First-principles data

With r²SCAN+rVV10, we obtain for monoclinic C5H12F5N2P (space group Cc, no. 9) a carbon 2p occupation number per atom of 3.0, a normalized first moment of the occupied C 2p projected density of states about the VBM of -5.04 eV, a hydrogen 1s occupation number per atom of 0.7, a normalized first moment of the occupied H 1s projected density of states about the VBM of -5.11 eV, a phosphorus 3p occupation number per atom of 1.0 and a normalized first moment of the occupied P 3p projected density of states about the VBM of -7.88 eV.
With DFT-r2SCAN, we obtain for cubic ScAgAuAl (space group F-43m, no. 216) a scandium 3d occupation number per atom of 2.0, a normalized first moment of the occupied Sc 3d projected density of states about EF of -2.39 eV, a silver 4d occupation number per atom of 9.8, a normalized first moment of the occupied Ag 4d projected density of states about EF of -5.55 eV, a gold 5d occupation number per atom of 9.6 and a normalized first moment of the occupied Au 5d projected density of states about EF of -5.33 eV.
With DFT-r2SCAN, we obtain for double perovskite LiLa2SbO6 a lanthanum 5d occupation number per atom of 1.1, a normalized first moment of the occupied La 5d projected density of states about the VBM of -2.09 eV, a lanthanum 4f occupation number per atom of 0.2, a normalized first moment of the occupied La 4f projected density of states about the VBM of -1.26 eV, an antimony 5s occupation number per atom of 0.7 and a normalized first moment of the occupied Sb 5s projected density of states about the VBM of -7.05 eV.
With DFT-r2SCAN, we obtain for LaMoO4Cl (space group C2/m) a lanthanum 5d occupation number per atom of 1.1, a normalized first moment of the occupied La 5d projected density of states about the VBM of -2.77 eV, a lanthanum 4f occupation number per atom of 0.2, a normalized first moment of the occupied La 4f projected density of states about the VBM of -1.84 eV, a molybdenum 4d occupation number per atom of 3.4 and a normalized first moment of the occupied Mo 4d projected density of states about the VBM of -4.25 eV.
With r²SCAN+rVV10, we obtain for hexagonal CeYH2Cl4 (space group P-6m2, no. 187) a cerium 5d occupation number per atom of 1.7, a cerium 4f occupation number per atom of 1.2, a normalized first moment of the occupied Ce 4f projected density of states about the VBM of -0.37 eV, an yttrium 4d occupation number per atom of 1.7, a hydrogen 1s occupation number per atom of 1.1 and a normalized first moment of the occupied H 1s projected density of states about the VBM of -3.83 eV.
With r²SCAN+U, we obtain for MnF3 (space group Pm-3m) a manganese 3d occupation number per atom of 4.7, a normalized first moment of the occupied Mn 3d projected density of states about EF of -4.10 eV, a fluorine 2p occupation number per atom of 5.6 and a normalized first moment of the occupied F 2p projected density of states about EF of -4.49 eV.
With DFT-r2SCAN, we obtain for triclinic Au8SnSb2 (space group P-1, no. 2) an antimony 5s occupation number per atom of 1.9, a normalized first moment of the occupied Sb 5s projected density of states about EF of -9.42 eV, an antimony 5p occupation number per atom of 3.4 and a normalized first moment of the occupied Sb 5p projected density of states about EF of -3.86 eV.
Calculations on AgInSn3 (space group C2/m) with DFT-r2SCAN yield a silver 4d occupation number per atom of 9.8, a normalized first moment of the occupied Ag 4d projected density of states about EF of -5.22 eV, an indium 5s occupation number per atom of 1.4, a normalized first moment of the occupied In 5s projected density of states about EF of -4.79 eV, an indium 5p occupation number per atom of 1.8 and a normalized first moment of the occupied In 5p projected density of states about EF of -3.67 eV.
With r²SCAN+rVV10, we obtain for orthorhombic K2PdAs2 (space group Cmcm, no. 63) a potassium 3p occupation number per atom of 6.0, a normalized first moment of the occupied K 3p projected density of states about the VBM of -14.89 eV, a palladium 4d occupation number per atom of 9.3, a normalized first moment of the occupied Pd 4d projected density of states about the VBM of -2.66 eV, an arsenic 4s occupation number per atom of 1.7 and a normalized first moment of the occupied As 4s projected density of states about the VBM of -10.64 eV.
Calculations on hexagonal Rb4K2BiSb (space group P-6m2, no. 187) with r²SCAN+rVV10 yield a bismuth 6p occupation number per atom of 4.7, a normalized first moment of the occupied Bi 6p projected density of states about the VBM of -0.33 eV, an antimony 5s occupation number per atom of 1.8, a normalized first moment of the occupied Sb 5s projected density of states about the VBM of -7.27 eV, an antimony 5p occupation number per atom of 4.7 and a normalized first moment of the occupied Sb 5p projected density of states about the VBM of -0.38 eV.
With DFT-r2SCAN, we obtain for cubic ordered Ba0.5Sr0.5Mg0.5Zn0.5 (space group F-43m, no. 216) a barium 5p occupation number per atom of 6.0, a normalized first moment of the occupied Ba 5p projected density of states about EF of -14.00 eV, a zinc 3d occupation number per atom of 10 and a normalized first moment of the occupied Zn 3d projected density of states about EF of -7.08 eV.
With DFT-r2SCAN, we obtain for rhombohedral Sc2Cu3Ga (space group R-3m, no. 166) a gallium 4p occupation number per atom of 3.0 and a normalized first moment of the occupied Ga 4p projected density of states about EF of -3.16 eV.
With r²SCAN+rVV10, we obtain for rhombohedral HgIn3Br3 (space group R-3, no. 148) a mercury 5d occupation number per atom of 9.9, a normalized first moment of the occupied Hg 5d projected density of states about the VBM of -7.06 eV, an indium 5s occupation number per atom of 1.8, a normalized first moment of the occupied In 5s projected density of states about the VBM of -3.70 eV, an indium 5p occupation number per atom of 1.2 and a bromine 4p occupation number per atom of 5.3.
Calculations on trigonal K3YU2O9 (space group P-3m1, no. 164) with DFT-r2SCAN yield a uranium 5f occupation number per atom of 2.5, a normalized first moment of the occupied U 5f projected density of states about the VBM of -1.81 eV, an oxygen 2p occupation number per atom of 4.7 and a normalized first moment of the occupied O 2p projected density of states about the VBM of -1.79 eV.
With r²SCAN+U+rVV10, we obtain for Cs2GaTiBr6 (space group Immm) a cesium 5p occupation number per atom of 6.0, a normalized first moment of the occupied Cs 5p projected density of states about the VBM of -7.68 eV, a gallium 4s occupation number per atom of 1.9, a normalized first moment of the occupied Ga 4s projected density of states about the VBM of -3.01 eV, a gallium 4p occupation number per atom of 1.1 and a titanium 3d occupation number per atom of 2.5.
Calculations on VSiAs (space group P4/nmm) with DFT-r2SCAN yield a vanadium 3d occupation number per atom of 4.1, a normalized first moment of the occupied V 3d projected density of states about EF of -2.20 eV, a silicon 3p occupation number per atom of 2.8, a normalized first moment of the occupied Si 3p projected density of states about EF of -4.88 eV, an arsenic 4s occupation number per atom of 1.7 and a normalized first moment of the occupied As 4s projected density of states about EF of -11.40 eV.
Calculations on BaLuAgSe2S (space group Cmcm) with r²SCAN+rVV10 yield a silver 4d occupation number per atom of 9.8, a normalized first moment of the occupied Ag 4d projected density of states about the VBM of -4.01 eV, a barium 5p occupation number per atom of 6.0, a normalized first moment of the occupied Ba 5p projected density of states about the VBM of -12.78 eV, a lutetium 5d occupation number per atom of 1.9 and a lutetium 4f occupation number per atom of 14.
Calculations on Y3AgAl8 (space group R3m) with DFT-r2SCAN yield an yttrium 4d occupation number per atom of 2.2, a normalized first moment of the occupied Y 4d projected density of states about EF of -1.99 eV, a silver 4d occupation number per atom of 9.8, a normalized first moment of the occupied Ag 4d projected density of states about EF of -5.12 eV, an aluminum 3p occupation number per atom of 2.2 and a normalized first moment of the occupied Al 3p projected density of states about EF of -3.37 eV.
Calculations on monoclinic Rb3YSb2Se6 (space group C2/m, no. 12) with r²SCAN+rVV10 yield a selenium 4p occupation number per atom of 4.8 and a normalized first moment of the occupied Se 4p projected density of states about the VBM of -2.02 eV.
Calculations on C21H14BrNO (space group P-1) with r²SCAN+rVV10 yield a carbon 2p occupation number per atom of 2.7, a normalized first moment of the occupied C 2p projected density of states about the VBM of -5.40 eV, a hydrogen 1s occupation number per atom of 0.7, a normalized first moment of the occupied H 1s projected density of states about the VBM of -6.30 eV, an oxygen 2p occupation number per atom of 3.8 and a normalized first moment of the occupied O 2p projected density of states about the VBM of -6.05 eV.
With DFT-r2SCAN, we obtain for orthorhombic SrPd4Si (space group Pmma, no. 51) a palladium 4d occupation number per atom of 9.4, a normalized first moment of the occupied Pd 4d projected density of states about EF of -2.94 eV, a silicon 3p occupation number per atom of 2.7 and a normalized first moment of the occupied Si 3p projected density of states about EF of -4.48 eV.
With r²SCAN+U, we obtain for triclinic TiV5(PO4)6 (space group P1, no. 1) an oxygen 2p occupation number per atom of 5.0 and a normalized first moment of the occupied O 2p projected density of states about the VBM of -4.98 eV.
Calculations on monoclinic Sc8IrAg2 (space group C2/m, no. 12) with DFT-r2SCAN yield a scandium 3d occupation number per atom of 1.9, a normalized first moment of the occupied Sc 3d projected density of states about EF of -1.41 eV, an iridium 5d occupation number per atom of 8.1, a normalized first moment of the occupied Ir 5d projected density of states about EF of -3.21 eV, a silver 4d occupation number per atom of 9.7 and a normalized first moment of the occupied Ag 4d projected density of states about EF of -5.51 eV.
With r²SCAN+rVV10, we obtain for monoclinic C4H10Bi (space group P2_1/c, no. 14) a carbon 2p occupation number per atom of 3.4, a normalized first moment of the occupied C 2p projected density of states about the VBM of -5.06 eV, a bismuth 6s occupation number per atom of 1.8, a normalized first moment of the occupied Bi 6s projected density of states about the VBM of -9.45 eV, a bismuth 6p occupation number per atom of 2.8 and a normalized first moment of the occupied Bi 6p projected density of states about the VBM of -1.49 eV.
With r²SCAN+rVV10, we obtain for monoclinic GaHCl2 (space group C2/c, no. 15) a gallium 4s occupation number per atom of 1.0, a normalized first moment of the occupied Ga 4s projected density of states about the VBM of -5.61 eV, a gallium 4p occupation number per atom of 1.5, a hydrogen 1s occupation number per atom of 1.0, a normalized first moment of the occupied H 1s projected density of states about the VBM of -1.85 eV and a chlorine 3p occupation number per atom of 5.4.
With DFT-r2SCAN, we obtain for Y4N2S3 (space group Pnnm) an yttrium 4d occupation number per atom of 1.5, a normalized first moment of the occupied Y 4d projected density of states about the VBM of -2.29 eV, a nitrogen 2p occupation number per atom of 4.1, a normalized first moment of the occupied N 2p projected density of states about the VBM of -1.31 eV, a sulfur 3p occupation number per atom of 4.8 and a normalized first moment of the occupied S 3p projected density of states about the VBM of -2.54 eV.
Calculations on tetragonal Sc2NiIn (space group P4/mmm, no. 123) with DFT-r2SCAN yield an indium 5p occupation number per atom of 2.5 and a normalized first moment of the occupied In 5p projected density of states about EF of -2.63 eV.
Calculations on tetragonal BaPt2GeSi (space group P4/nmm, no. 129) with DFT-r2SCAN yield a barium 5p occupation number per atom of 6.0, a normalized first moment of the occupied Ba 5p projected density of states about EF of -13.02 eV, a platinum 5d occupation number per atom of 9.0, a normalized first moment of the occupied Pt 5d projected density of states about EF of -3.67 eV, a germanium 4s occupation number per atom of 1.6 and a normalized first moment of the occupied Ge 4s projected density of states about EF of -8.38 eV.
Calculations on Y10In3As3 (space group P-62m) with DFT-r2SCAN yield an arsenic 4s occupation number per atom of 1.6, a normalized first moment of the occupied As 4s projected density of states about EF of -11.17 eV, an arsenic 4p occupation number per atom of 3.9 and a normalized first moment of the occupied As 4p projected density of states about EF of -3.23 eV.
Calculations on Ni6ZnP (space group R-3m) with DFT-r2SCAN yield a nickel 3d occupation number per atom of 8.9, a normalized first moment of the occupied Ni 3d projected density of states about EF of -2.07 eV, a zinc 3d occupation number per atom of 10, a normalized first moment of the occupied Zn 3d projected density of states about EF of -7.32 eV, a phosphorus 3p occupation number per atom of 3.8 and a normalized first moment of the occupied P 3p projected density of states about EF of -5.91 eV.
With r²SCAN+rVV10, we obtain for monoclinic K3Sc2USe6 (space group C2/m, no. 12) a selenium 4p occupation number per atom of 4.9 and a normalized first moment of the occupied Se 4p projected density of states about the VBM of -3.37 eV.
Calculations on orthorhombic Ba3Sb (space group Pnma, no. 62) with r²SCAN+rVV10 yield a barium 5p occupation number per atom of 6.0, a normalized first moment of the occupied Ba 5p projected density of states about EF of -14.54 eV, an antimony 5s occupation number per atom of 1.8, a normalized first moment of the occupied Sb 5s projected density of states about EF of -8.85 eV, an antimony 5p occupation number per atom of 4.9 and a normalized first moment of the occupied Sb 5p projected density of states about EF of -2.11 eV.